Hf(HN(CH3)2)CpN adsorbed on Hf/N-terminated HfN(100) by rev-vdW-DF2 -> d_min(Hf–N), adsorbate Hf to surface N 2.28 angstrom, d_min(Hf_ads-Hf_surf) 3.03 angstrom, d_min(C–Hf), adsorbate C to surface Hf 2.79 angstrom, d_min(N–Hf), adsorbate N to surface Hf 1.99 angstrom, longest Hf-N bond length in the adsorbate 2.37 angstrom, longest C-N bond length in the adsorbate 1.48 angstrom
α-Al2O3 in R-3c, Cl on O's site next to Y on Al's site, in its lowest form at each charge by DFT-HSE06 (remark: not checked against measurements) -> (2+/+) double donor level above the valence band 0.29 eV, pressure derivative of the (+2/+1) level position above the valence-band maximum -11 meV/GPa, pressure coefficient of EC − ε(+2/+1) 62 meV/GPa
monoclinic ZrO₂, chlorine on the oxygen site complexed with hafnium on the zirconium site, charge 0, spin 1/2, on the O site with 3 Zr at a mean 2.09 Å, about C1 symmetry, nucleus: Zr with 7 O at 2.03 to 2.32 Å, 4.02 Å from the atom with the most spin by r²SCAN on HSE06 geometries (remark: not checked against measurements) -> e²qQ/h (⁹¹Zr) -26.8 MHz
amorphous phase of In-Ga-Zn-O with 2:3:1 cation stoichiometry, O atom (bonded to 1 In and 2 Ga; 3.31 Å from the defect) at interstitial H (charge +1; as a hydroxyl; nearest metals Ga at 2.5 Å, In at 2.6 Å, Zn at 2.7 Å, In at 2.8 Å and Ga at 2.8 Å) by DFT-r2SCAN (remark: such values missed their lab check; a learned potential made the glass; the sign means little, as η is near 1) -> C_Q (e²qQ/h) of ¹⁷O -5.36 MHz, EFG tensor asymmetry 0.91
amorphous ternary oxide containing indium and zinc in a mole ratio of 1 to 1, O atom (bonded to 1 In and 2 Zn; 2.76 Å from the defect) at interstitial H (charge +1; as a hydroxyl; nearest metals Zn at 2.3 Å, Zn at 2.3 Å, Zn at 2.6 Å, Zn at 2.9 Å and In at 3.0 Å) by LAK on r²SCAN geometries (remark: such values missed their lab check; a learned potential made the glass) -> C_Q (e²qQ/h) of ¹⁷O 4.55 MHz
amorphous phase of In-Ga-Zn-O with 5:1:3 cation stoichiometry, O atom (bonded to 1 In, 1 Ga and 2 Zn at 1.88 to 2.25 Å), pristine, quenched model 6 by HSE06 on r²SCAN geometries (remark: such values missed their lab check; a learned potential made the glass) -> C_Q (e²qQ/h) of ¹⁷O -2.79 MHz
bond-breaking step CH₃CH₂I* → CH₃CHI* + hydrogen adatom on molybdenum (110) with a preadsorbed CO density of 10.7 nm⁻², supercell area of 1.12 nm² by RPBE//rev-vdW-DF2 -> Ea,app (from the gas-phase reactant) 3.49 eV
amorphous In-Ga oxide (In:Ga = 3:1), In atom (bonded to 6 O; 3.39 Å from the defect) at an O vacancy holding two H (charge 0; as two H on metals; the missing O was bonded to 3 In and 1 Ga; nearest metals Ga at 2.1 Å, In at 2.2 Å, In at 2.2 Å, In at 2.3 Å and In at 3.6 Å) by LAK on r²SCAN geometries (remark: such values missed their lab check, which had only other elements; a learned potential made the glass) -> ¹¹⁵In nuclear quadrupole coupling constant (C_Q) 238 MHz
solid Lu(C2H12B2N)3(thf) (C2H12B2N has SMILES [BH3-][N+]([BH3-])(C)C), molecular crystal, space group P21/c, 4 formula units per primitive cell by rev-vdW-DF2 -> lowest zone-centre optical phonon wavenumber 28 1/cm
glassy As₂Se₃, one CO molecule by transition-state theory on rev-vdW-DF2 on r²SCAN+rVV10 geometries (remark: not checked against measurements; a learned potential made the glass; uncertain by an order of magnitude or more; a real film may be far more permeable; in some cells a lower path may be missing, or one of the path's saddles is unconfirmed, so the barrier may be too low) -> common logarithm of the infinite-dilution permeability in mol m⁻¹ s⁻¹ Pa⁻¹ at T = 25 °C (median of 5 supercells) -27.7, common logarithm of the infinite-dilution permeability in mol m⁻¹ s⁻¹ Pa⁻¹ at T = 200 °C (median of 5 supercells) -23.1, common logarithm of the infinite-dilution permeability in mol m⁻¹ s⁻¹ Pa⁻¹ at T = 400 °C (median of 5 supercells) -20.7
rhombohedral LaAlO₃, vacant aluminum site, μ_tot(q = -1) = 0 μB, μ_tot(q = -2) = 1 μB by DFT-r2SCAN (remark: one charge is never the lowest (negative U); the spin is unsure; one vibration describes it poorly; from an extrapolated curve; such barriers missed their lab check, and real ones can be far lower) -> classical electron trapping barrier from configuration-coordinate potential energy curves, defect charge -1 before capture 0.02 eV
cubic Ta in Im3̄m, Mg on Ta's site at the ⟨100⟩ edge dislocation, b = ⟨100⟩, line direction ⟨011⟩, slip plane (011), defect spacing of 9.3 Å along the line by r²SCAN on PBEsol geometries (remark: this method missed its lab check) -> binding energy to the dislocation (positive = attractive) 0.64 eV
bare Rh(111), band of the Si-H stretch of SiH bonded to Cl and two Rh (one mode per cell) at the reacting site before the step SiH2Cl* → SiH2* + Cl* (earlier: SiH2Cl2 dissociates at its bond to Cl), 1.0 nm² cell by r²SCAN+rVV10 -> average length of the stretching bonds 1.483 angstrom, longitudinal Cartesian force constant between the bonded atoms 16.8 eV/Å²
rutile GeO₂ in P4₂/mnm, gallium on the germanium site complexed with silicon on the germanium site, charge -1, atom: Si with 6 O at 1.75 to 1.86 Å, part of the defect by HSE06 ΔSCF on r²SCAN geometries (remark: such values missed their lab check; the frozen core may make Si's shifts 10 to 20% too large) -> Si 2p binding energy minus that of silicon substituting for germanium in charge state 0 -0.49 eV
silicon (100) surface in the 2×1 reconstruction with one fluorine atom at each end of every dimer, etch step F2(g) → F (on a further Si) + F (on the site's neighbour Si and the site's own Si), with the surface's Si-Si (the named bond) parted (the first reaction of F2 near the Si-Si back bond of (*Si)2(*SiF)SiF; biaxially strained by -2%), cell area 1.14 nm² by HSE06-D3(BJ)//r²SCAN+rVV10 (remark: its k-points omit Γ, so the gap may be too wide) -> calculated energy gap Eg of the thin slab with its surface states prior to the reaction 1.87 eV, vacuum-aligned HOMO level of the starting slab -6.98 eV, lowest unoccupied level of the slab relative to the vacuum level before reaction -5.11 eV, calculated post-reaction thin-slab bandgap (products adsorbed, surface states included) 1.66 eV
clean bixbyite In₂O₃(111) surface, surface In atom (bonded to 5 O, and to O of the adsorbate; 0.8 Å below the adsorbate-free surface's top heavy atom; one of 2 alike) beside intact adsorbed HCOOH, θ = 0.56 nm⁻² by r²SCAN ΔSCF on r²SCAN+rVV10 geometries (remark: its calibration, in a metal, may not carry over; at best metastable, as a reacted form is lower; a bond of the surface opens) -> BE(In 3d5/2) relative to E_vac of the surface prior to adsorption (single-line experimental calibration) 449.09 eV
reaction Ru(chd)(CO)3* + O* → Ru(CO)3* + cyclo[CH(O)CH2CH2CHCHCH]* on Ru(0001), chd: 1,3-cyclohexadiene by harmonic transition-state theory on RPBE//rev-vdW-DF2 (remark: a ligand is bound by another atom than usual; only an estimate, as no saddle converged) -> log10 of the reverse reaction rate per site in s⁻¹ at unit coverages and 300 °C -2.7
gaseous Mn(MeCp)(CO)3, name: tricarbonyl(methylcyclopentadienyl)manganese by binary-encounter-Bethe (BEB) theory on Hartree-Fock orbitals with an ωB97M-V threshold (remark: not checked against measurements; its ionization threshold is unsure) -> electron collisional ionisation rate coefficient in a Maxwellian plasma with kT_e = 2 eV 8.1e-16 m³/s
crystalline GaAlAs₂ (P-4m2) with 6.8×10²⁰ cm⁻³ of Be impurities at 6.25% Al-site occupancy, ordered alloy phase, periodic dopants in the neutral charge state, lattice vectors of the r2SCAN-relaxed undoped host by DFT-r2SCAN (remark: not checked against measurements) -> mean normal strain (εxx + εyy + εzz)/3 on freeing the cell -0.272 %, relative change in lattice parameter c on relaxing the cell -0.256 %, lattice strain ε⊥c for an unconstrained cell -0.280 %, (Δa/a)/N_dopant -3.98 Å^3, calculated band gap change due to dopant-induced lattice strain alone 0.026 eV
hydrogen interstitial (H_i) in a-InGaZnO₄ quenched at a rate of 270 K/ps, N = 168 atoms, sample 1 by HSE06 + transition-state theory with r²SCAN prefactors (remark: a learned potential made the glass; the activation energy is too high, to judge by measurements) -> log10 of the pre-exponential factor of the diffusion coefficient in cm²/s, q = +1, from 100 to 400 °C -0.9
amorphous phase of In-Ga-Zn-O with 3:2:1 cation stoichiometry, O atom (bonded to 1 In, 1 Ga and 1 Zn; 2.96 Å from the defect) at an O vacancy (charge +2; the missing O was bonded to 3 In; nearest metals In at 2.0 Å, In at 2.3 Å, In at 2.4 Å, Ga at 3.1 Å and Ga at 3.4 Å) by HSE06 on r²SCAN geometries (remark: such values missed their lab check; a learned potential made the glass) -> C_Q (e²qQ/h) of ¹⁷O 5.47 MHz
clean Ge(100)-p(2×2) with buckled dimers, one impact of a neutral 25 eV Ar atom, incident perpendicular to a 0 K slab, targeted 0.1 Å from the uppermost Ge atom, undeflected path passing 0.10 Å from a top Ge atom and 1.87 Å from one 1.6 Å below the top, at the instant of peak force on the projectile by PBEsol on r²SCAN geometries (remark: not checked against measurements; one trajectory, not a mean) -> E_pot − E_pot(slab at rest, projectile at ∞) 15.14 eV
cleavage of the Si–Si bond in the Si cluster model Si(OH)₃-SiH₂SiH₃ by HF in water, 3 additional explicit H₂O, etchant at 1 mol L⁻¹, associative reaction path by r²SCAN-D4/SMD//B3LYP-D4 (remark: this method missed its lab check) -> ΔG(separated reactants → reactant complex) at 25 °C 13.3 kJ/mol, first transition-state free energy referenced to the reactants at infinite separation (silicon–fluorine bond formation, 25 °C) 47.2 kJ/mol, relative free energy ΔG of the adduct IM1 at 25 °C (separated reactants taken as zero) 26.2 kJ/mol, ΔG(separated reactants → TS2) for Si–Si bond cleavage at 25 °C 59.7 kJ/mol, Gibbs energy of the 2nd intermediate with respect to the infinitely separated reactants at 25 °C (bond ruptured, new group attached to the centre) 38.4 kJ/mol, Gibbs free energy of TS3 (2 H transfers) relative to the separated reactants at 25 °C 33.5 kJ/mol
Ga₂Te₃ analogue of monolayer α-In₂Se₃, AbCaB form, metals in octahedral sites and middle anion centred, fixed polar-phase cell by HSE06 on r²SCAN+rVV10 geometries (remark: not checked against measurements; the polar form is unstable) -> energy measured from that of the polar configuration 516.11 meV per 5-atom cell
gas-phase dissociative ionization e⁻ + ZnEt2(OH2) → ZnEt(OH2)⁺ + C2H5 + 2 e⁻ by CCSD(T)//ωB97X-D3(BJ) (remark: not checked against measurements) -> 0 K thermochemical limit for the reaction 8.42 eV
Al(CH₃)₂F on Al-terminated NiAl(100) by r²SCAN+rVV10//rev-vdW-DF2 (remark: the same calculation in rev-vdW-DF2 missed its lab check; some starts fell apart, so it may be short-lived) -> surface binding energy of the adsorbate, Eb (negative if bound) -2.01 eV, E_form using solid Al and CH₄, HF and H₂ gases as references -2.00 eV
wurtzite AlN in P6₃mc, calcium on the aluminum site complexed with hafnium on the aluminum site, charge +1, spin 1/2, about C1 symmetry, nucleus: Al with 4 N at 1.85 to 1.90 Å, 1.9 Å from the atom with the most spin, the higher in isotropic coupling's size of 2 such by DFT-HSE06 -> ²⁷Al quadrupolar coupling constant 6.57 MHz, asymmetry parameter of the electric-field-gradient (EFG) tensor 0.77, Voronoi atomic spin population ρ -0.005 electrons, PAW-sphere s spin population of the atom -0.003 electrons, integrated p spin density inside the atomic PAW sphere -0.006 electrons, d-orbital spin population in the atom's PAW sphere 0.003 electrons
the reaction Co(CH3CH(CH2)NC(CH3)NCH(CH3)CH3)* → Co* + CH3CH(CH2)NC(CH3)NCH(CH3)CH3* on Co/Si-terminated CoSi(100) precovered with 15.4 Si per nm², 1.56 nm² cell by rev-vdW-DF2 (remark: the surface itself rearranges; the layer is metastable) -> breaking Co-N bond distance at the TS 2.43 angstrom, abs(ν_imag) at the TS, rigid slab 22 1/cm, net Bader charge of the adsorbate at the transition state -1.80 e, ZPE(TS) − ZPE(reactant state) -0.02 eV
amorphous ternary oxide containing gallium and zinc in a mole ratio of 5 to 1, O atom (bonded to 3 Ga; 2.77 Å from the defect) at an O vacancy (charge +2; the missing O was bonded to 3 Ga; nearest metals Ga at 2.2 Å, Ga at 2.4 Å, Ga at 2.5 Å, Ga at 2.5 Å and Ga at 2.8 Å) by LAK on r²SCAN geometries (remark: such values missed their lab check; a learned potential made the glass; includes a lasting rearrangement of the glass) -> C_Q (e²qQ/h) of ¹⁷O 5.20 MHz
amorphous ternary oxide containing gallium and zinc in a mole ratio of 1 to 1, O atom (bonded to 1 Ga and 2 Zn; 3.72 Å from the defect) at an O vacancy (charge +2; the missing O was bonded to 2 Ga and 1 Zn; nearest metals Zn at 2.1 Å, Ga at 2.1 Å, Ga at 2.5 Å, Ga at 3.1 Å and Ga at 3.7 Å) by DFT-r2SCAN (remark: not checked against measurements; a learned potential made the glass; includes a lasting rearrangement of the glass; without the cell's charged background, about 0.2 eV higher per unit of positive charge; with the core hole its sign may differ) -> initial-state oxygen 1s core-electron binding energy minus its mean value in the film without defects -0.15 eV, initial-state chemical shift of the O 1s XPS binding energy from the same atom's defect-free value 0.03 eV
hydroxylated hexagonal La₂O₃(0001) (10.0 OH/nm²), surface O atom (bonded to H and La, and to Al of the adsorbate; 1.1 Å above the adsorbate-free surface's top heavy atom) beside the adsorbed product of the step O-H* + O-AlMe(OiPr)* → (O)2Al(OiPr)* + CH4 (earlier: AlMe2(OiPr) monomer binds at O-H and loses Me as CH4), θ = 0.83 nm⁻² by HSE06 ΔSCF on r²SCAN+rVV10 geometries (remark: its lab check passed, but had no case like this; one of several forms of this termination; the surface is metastable, as it has a lower form; the substrate's O line converged slowly; the product may have lower forms; a little less sure, as it converged slowly) -> O 1s core-level shift with respect to the substrate line 3.60 eV
TiAl in P4/mmm, Ar trapped at a vacancy of Al, Ar next to 4 Ti and 4 Al by DFT-r2SCAN (remark: not checked against measurements; run without spin, though r2SCAN would give the crystal moments) -> Eb of interstitial Ar to the vacancy (no ZPE, Eb > 0 for attraction) 4.64 eV, ZPE-corrected binding energy of interstitial argon to the vacancy (positive for attraction) 4.66 eV